GaAl3PN3 (Pm) | r2SCAN | average distance from the N site to its 4 nearest neighbors 1.950 Å
Ga3AlN4 (Cm) | r2SCAN | average distance from the N site to its 4 nearest neighbors 1.860 Å
Al5 As3 N2 (Cm) | r2SCAN | average distance from the N site to its 4 nearest neighbors 1.986 Å
Al1 N1 O4 (P21) | HSE06 | average distance from the N site to its 4 nearest neighbors 1.349 Å